Cs2 Cu1 Sb1 Se4 (Fddd)
functional: HSE06
computed smallest direct band-gap energy Eg,dir: 1.60 eV
bandgap calculated with spin–orbit coupling (SOC): 1.58 eV

Ba2 Hf1 Nb1 O6(110) slab (Fm-3m)
functional: r²SCAN+rVV10
electron work function: 2.93 eV

Y3Ga2Ge2 (Immm), spin-orbit: if heavy
functional: r²SCAN
lowest principal value of ρe-ph at 300 K from r2SCAN with any correction for spin-orbit interaction: 33.54 μΩ cm
ratio of worst-direction to best-direction resistivity in r2SCAN, after any SOC correction: 2.16
Ziman resistivity ρe-ph at T = 77 K (r²SCAN plus SOC correction, if any): 8.52 μΩ cm
temperature coefficient of the phonon-limited resistivity at 300 K (r2SCAN, with any spin-orbit correction): 0.355 % per K
τ_Drude(300 K): 9.0 fs
ħω_p (r²SCAN): 3.34 eV

Ga2 Ge1 Mg1 N4 (Cmc2_1)
functional: r²SCAN+rVV10
mass density: 5.29 g/cm^3
cohesive energy: 4.60 eV atom⁻¹